Simulation summary

| Compound | Symmetry | Case | Functional | Remark | Isotropic hyperfine interaction with the ²⁹Si nucleus [MHz] | ²⁹Si dipolar hyperfine coupling T (A∥ = a_iso + 2T) [MHz] |
|---|---|---|---|---|---|---|
| 4H-SiC | - | V_C–F_C center, 4H polytype, charge 0, spin 1/2, on the quasi-cubic site of C and the quasi-cubic site of C, about C1 symmetry, nucleus: Si with 4 C at 1.88 to 1.92 Å, 3.11 Å from the atom with the most spin | PBEsol on HSE06 geometries | the isotropic part lacks core polarization | -59.6 | -1.53 |
| β-Si3N4 | #176 | H_i–Ti_Si center, charge -2, spin 1/2, about Cs symmetry, nucleus: Si with 4 N at 1.69 to 1.76 Å, 3.28 Å from the atom with the most spin, mean of 2 alike | r2SCAN on HSE06 geometries | the isotropic part lacks core polarization | -35.2 | -1.18 |
| diamond cubic Si | Fd-3m | Al on Si's site next to N on Si's site, charge -1, spin 1/2, about Cs symmetry, nucleus: Si with 3 Si at 2.33 Å, with the most spin | hybrid DFT (HSE06) | the isotropic part lacks core polarization | -269 | -58.5 |
| alpha-quartz SiO2 | P3221 | C on O's site next to C on Si's site, charge -1, spin 1/2, about C1 symmetry, nucleus: Si with 3 O at 1.63 to 1.66 Å and 1 C at 1.85 Å, 1.85 Å from the atom with the most spin | DD-PBE0 on HSE06 geometries | this charge is never the stable one; the isotropic part lacks core polarization | 52.2 | -3.35 |